At the r2SCAN molecular dynamics level, one impact of a neutral 25 eV Xe atom on Br/Si(100)-(2×1) (two Br per dimer, one on each atom) (normal incidence, b(Br) = 0.93 Å and b(Si) = 0.70 Å, with Br 2.1 Å above the top and Si at it, T_s = 0 K, taken at maximum projectile force) (remark: one trajectory, not a mean) shows a net force on the projectile of 23.4 eV/Å, a separation between the projectile and its nearest Br neighbour of 2.06 Å, a signed depth of the projectile from the uppermost host atom (positive downward) of -3.55 Å and a kinetic energy (KE) of the impinging particle of 10.79 eV. At the r2SCAN molecular dynamics level, one impact of a neutral 25 eV He atom on a-Si₃N₄ with F and NH after structural rearrangement (normal incidence, aimed 0.1 Å from the highest Si atom, on a line passing 0.69 Å from an F 0.6 Å above the top and 0.10 Å from an Si 0.8 Å below the top, slab at 0 K, at the moment of greatest force on the projectile) (remark: one trajectory, not a mean; a learned potential made the glass) shows a net force on the projectile of 41.9 eV/Å, a separation between the projectile and its nearest F neighbour of 1.00 Å, a signed depth of the projectile from the uppermost host atom (positive downward) of -1.19 Å and a kinetic energy (KE) of the impinging particle of 12.25 eV. According to r2SCAN molecular dynamics, one impact of a neutral 35 eV Ar atom on uncovered TiN(100) substrate (incident along the normal, aimed at a point 0.1 Å from the highest Ti atom, on a line that passes 0.10 Å from Ti 0.2 Å below the top and 0.10 Å from N 2.2 Å below the top, slab at 0 K, at the moment of the greatest force on the projectile) (remark: one trajectory, not a mean) has a net force on the projectile of 73.3 eV/Å, a separation between the projectile and its nearest Ti neighbour of 1.43 Å, a signed depth of the projectile from the uppermost host atom (positive downward) of -1.13 Å and a kinetic energy (KE) of the impinging particle of 7.48 eV. According to r2SCAN molecular dynamics, one impact of a neutral 50 eV Ar atom on clean Ru(0001) (normal incidence, impact line 1.49 Å from one top Ru atom and 1.54 Å from another top Ru atom, slab at 0 K, at peak force on the projectile) (remark: one trajectory, not a mean) has a net force on the projectile of 28.4 eV/Å, a separation between the projectile and its nearest Ru neighbour of 1.65 Å, a signed depth of the projectile from the uppermost host atom (positive downward) of -0.59 Å and a kinetic energy (KE) of the impinging particle of 27.41 eV.